First-principles data

DFT-PBEsol gives Sr2PdSn6 [Cmce] a shear modulus G of 27 GPa and an E of 69 GPa.
r2SCAN+rVV10 predicts that Fddd SrN6(001) on I-4 ZnGa2Te4(100) has a work of separation of 0.614 J m-2, a minimum atom–atom distance between film and substrate of 2.00 Å and an interface dipole Δ of 0.273 eV.
r2SCAN+rVV10 with HSE06 band edges gives R-3m RbErO2(0001) on P-3m1 PtS2(0001) (remark: 4f levels left out) a VBO (RbErO<sub>2</sub> − PtS<sub>2</sub>) of -0.00602 eV and a CBO (RbErO<sub>2</sub> − PtS<sub>2</sub>) of 3.88 eV.
r2SCAN+rVV10 predicts that GeTe(11-20) (R3m) on a CuAlS<sub>2</sub>(110) (I-42d) substrate has a work of separation of 0.429 J m-2, a minimum atom–atom distance between film and substrate of 2.48 Å and an interface dipole Δ of -0.626 eV.
r2SCAN+rVV10 with HSE06 band edges gives CuAlS<sub>2</sub>(110) (I-42d) on top of BaF<sub>2</sub>(110) (Fm-3m) a VBO (CuAlS<sub>2</sub> − BaF<sub>2</sub>) of 4.67 eV and a CBO (CuAlS<sub>2</sub> − BaF<sub>2</sub>) of -1.03 eV.
r2SCAN+rVV10 predicts that HgCdTe<sub>2</sub>(001) (P-4m2) [zincblende (100)] on a SrZnO<sub>2</sub>(101) (Pnma) substrate has a work of separation of 0.621 J m-2, a minimum atom–atom distance between film and substrate of 2.45 Å and an interface dipole Δ of 1.02 eV.
r2SCAN+rVV10 predicts that Im-3m Ta(100) on P21/c HfO2(11-1) (remark: this method failed a lab check: work of separation) has a work of separation of 2.30 J m-2.
r2SCAN+rVV10 gives MgPd(110) (Pm-3m) on a TiSi<sub>2</sub>(010) (Fddd) substrate a work of separation of 2.41 J m-2, a minimum atom–atom distance between film and substrate of 2.31 Å and a contact potential V<sub>c</sub> of -0.114 eV.
r2SCAN+rVV10 predicts that GeS(100) (Pnma) on a TiO<sub>2</sub>(101) (P4<sub>2</sub>/mnm) substrate has a work of separation of 0.369 J m-2, a minimum atom–atom distance between film and substrate of 2.78 Å and an interface dipole Δ of 0.116 eV.
DFT-r2SCAN predicts that a Re<sub>3</sub>W/a-Al<sub>2</sub>O<sub>3</sub> gate stack (remark: a learned potential made the glass; this method failed a lab check: effective work function on HfO₂) has a gate electrode EWF of 4.15 eV.
HSE06 + SOC predicts that GaAs/GaAs<sub>0.375</sub>P<sub>0.625</sub> (substrate: In<sub>0.4375</sub>Ga<sub>0.5625</sub>P(001)) has a CBO (GaAs<sub>0.375</sub>P<sub>0.625</sub> − GaAs) of 0.215 eV, a VBO (GaAs − GaAs<sub>0.375</sub>P<sub>0.625</sub>) of 0.200 eV, a theoretical E<sub>g</sub>(GaAs) of 1.32 eV and a theoretical E<sub>g</sub>(GaAs<sub>0.375</sub>P<sub>0.625</sub>) of 1.74 eV.
r2SCAN+rVV10 gives P63/mcm Ti5Si3(0001) on P-6m2 WC(11-20), fit 2 a work of separation of 4.50 J m-2, a minimum atom–atom distance between film and substrate of 1.90 Å and a contact potential V<sub>c</sub> of -1.79 eV.
r2SCAN+rVV10 predicts that Cu<sub>2</sub>O(110) (Pn-3m) on a Li<sub>3</sub>NbO<sub>4</sub>(110) (I-43m) substrate has a work of separation of 1.33 J m-2, a minimum atom–atom distance between film and substrate of 1.88 Å and an interface dipole Δ of 1.39 eV.
r2SCAN+rVV10 predicts that Nb<sub>3</sub>Pt(100) (Pm-3n) on a Sb<sub>2</sub>Se<sub>3</sub>(100) (Pnma) substrate (remark: this method failed a lab check: work of separation) has a work of separation of 2.64 J m-2.
r2SCAN+rVV10 with HSE06 band edges gives TbN(100) (Fm-3m) on top of Ge(111) (Fd-3m), fit 3 (remark: 4f levels left out) a VBO (TbN − Ge) of -0.877 eV and a CBO (TbN − Ge) of -0.819 eV.
r2SCAN+rVV10 gives Ti<sub>3</sub>Al(0001) (P6<sub>3</sub>/mmc) on a Mo<sub>2</sub>N(001) (I4<sub>1</sub>/amd) substrate a work of separation of 4.08 J m-2, a minimum atom–atom distance between film and substrate of 2.06 Å and a contact potential V<sub>c</sub> of 0.448 eV.